With PBEsol+D3(BJ), we obtain for yuanjiangite (SnAu) (under biaxial strain of -1% in the (0001) plane) a near-Fermi-level density of states (DOS, window half-width ≈ 0.2 eV) of 0.327 states/eV per atom, a Fermi velocity averaged over the Fermi surface of 11.47 10⁵ m/s, an energy relative to the unstrained structure of 2.984 meV atom⁻¹ and a mean in-plane normal stress in the tension-positive convention of -1.807 GPa.
With rev-vdW-DF2, we obtain for TiS3 (titanium sulfide) [P21/m] (sheared by +1.8% between the [100] and [010] axes) an energy relative to the unstrained structure of 0.568 meV atom⁻¹ and a τ_shear of 0.556 GPa.
Calculations on intermetallic TaNbMo8 [P4/m] (+1% biaxial (100) strain at constant perpendicular cell length) with GGA-PBEsol yield a near-Fermi-level density of states (DOS, window half-width ≈ 0.2 eV) of 0.509 states/eV per atom, an energy relative to the unstrained structure of 5.399 meV atom⁻¹ and a mean in-plane normal stress in the tension-positive convention of 5.741 GPa.
Calculations on NiPd5Si3 (nickel palladium silicide) [I-4m2] (uniaxially strained by -1.5% along [100]) with HSE06 yield a cell volume per atom of 14.8 Å3/atom.
Calculations on SrO4 [P2/m] with BEEF-vdW yield a cell volume per atom of 16.2 Å3/atom.
With GAM, we obtain for PbGeS2 [P4/mmm] a theoretical E_g of 0.22 eV.
With GGA-PBEsol, we obtain for KTe3 (potassium telluride) [C2/m] a mean first-shell distance ⟨R⟩ for the Te site of 2.920 angstrom.
With EAM (force field), we obtain for intermetallic Co6PtNi [C2/m] (uniaxially strained by -2.4% along [100]) a cell volume per atom of 11.4 Å3/atom.
Calculations on Y2CBrCl [P1] with HSE06+D3 yield a cell volume per atom of 23.1 Å3/atom.
Calculations on intermetallic CoCd2 [Fddd] with PET-OMat-S (machine-learned potential) yield a Voigt–Reuss–Hill shear modulus of 24.97 GPa, a Hill-averaged Young's modulus of 67.00 GPa, a Poisson's ratio (Hill) of 0.342, a longitudinal sound velocity v_l (polycrystalline) of 3.471 km/s, a v_t (polycrystal) of 1.703 km/s and a Debye temperature from elastic constants of 216.3 K.
With GGA-PBEsol, we obtain for Al2Tl2Li4Se3S5 [P1] a lattice parameter along the a axis of 6.823 angstrom, a unit cell dimension b of 6.839 angstrom, a c of 8.147 angstrom, a crystal density of 4.055 g/cm3 and an average nearest-neighbour interatomic distance of 2.365 angstrom.
With mBEEF, we obtain for MoCoGe (molybdenum cobalt germanide) [P63/mmc] (P = 6 GPa) a near-Fermi-level density of states (DOS, window half-width ≈ 0.2 eV) of 1.021 states/eV per atom.